Calculated properties

[PBEsol] polar orthorhombic (Pca21) ZrO2 with Lu on 6.25% of the cation sites and Ta on 6.25% of the cation sites, stress-free, one quasi-random Zr28Lu2Ta2O64 cell, uniform polarization reversal with oxygen crossing the cation planes, through Pbcm (remark: the same calculation in r2SCAN+rVV10 missed its lab check; real films switch at far lower fields): Ec,int from the path's maximum slope, forward direction = 14.8 MV/cm, intrinsic coercive field from the maximum slope of the switching path, backward = 14.9 MV/cm
[scalar-relativistic MP2] isolated neutral V–Se atom pair, lowest-energy electronic solution found, vs. two non-interacting atoms (remark: not checked against measurements): interatomic potential at 0.9 Å = 173.7 eV, interatomic potential at 1 Å = 109.0 eV, interatomic potential at 1.1 Å = 68.94 eV, interatomic potential at 1.3 Å = 27.14 eV, interatomic potential at 1.4 Å = 15.70 eV, interatomic potential at 1.5 Å = 8.626 eV
[PBEsol] wurtzite AlN with Mg on 16.7% of the cation sites and Hf on 16.7% of the cation sites, (0001) film at +1% biaxial strain, one quasi-random Al32Mg8Hf8N48 cell (remark: the same calculation in r2SCAN+rVV10 missed its lab check): εxx^∞ (x ⊥ c) = 5.22, electronic dielectric constant along [0001] = 5.55
[r2SCAN+rVV10] α-cristobalite SiO2(101) with 4.9 single silanols per nm², reaction O-ZrCl3* + H → O-ZrCl2* + HCl (ligand's removal by a hydrogen atom; following O-H* + ZrCl4 → O-ZrCl3* + HCl; the grafted Zr is bonded to one O and one OH of the surface), 1.63 nm² cell: saddle-point distance R(H···Cl) of the bond formed in the reaction = 1.73 Å, saddle-point distance R(Zr···Cl) of the bond broken in the reaction = 2.39 Å, lower limit on νi of the TS imaginary mode = 782 cm^-1